Computed values

Task: estimate the HSE06+D3(BJ) result for H at an interstitial site near the interface of h-BN on monolayer WSe2 (3.3 Å into the h-BN from interface 2, bonded to 1 N at charge +1, bonded to 2 B at charge -1) (remark: one site in one model; this method missed its lab check).
Answer: isotropic H-1 hyperfine coupling of the atom with the most spin (charge state 0) 973.4 MHz